A Nb atom occupying a Si lattice site (NbSi) in 4H-SiC (-1 charge state with 2 unpaired electrons, at the Si k site of the 4H polytype, orientationally averaged, excluding scattering by free carriers) was studied in HSE06 (partly with r2SCAN force constants) + T-matrix and Boltzmann transport (remark: the same calculation in r2SCAN missed its lab check on dopants that give free carriers; the defect's scattering is probably a little low; leaves out scattering by the defect's spin or reorientation; rough, as its electronic state depends on the k-points), where its threshold defect concentration (lowering the lattice thermal conductivity at 300 K by 10%) equals 1.3e+18 cm⁻³ and its threshold defect concentration (lowering the lattice thermal conductivity at 300 K by 50%) equals 3.9e+19 cm⁻³.

A Nb atom occupying a Zn lattice site (NbZn) in rhombohedral Ga1 In1 O4 Zn1 (space group R3m) (orientationally averaged, ordered configuration, +3 charge state, without scattering by free carriers) was studied in PBEsol (partly with r2SCAN force constants) + T-matrix and Boltzmann transport (remark: the same calculation in r2SCAN missed its lab check on dopants that give free carriers; the defect's scattering is probably a little low; the real, disordered material conducts heat much less well), where its threshold defect concentration (lowering the lattice thermal conductivity at 300 K by 50%) equals 5.4e+20 cm⁻³.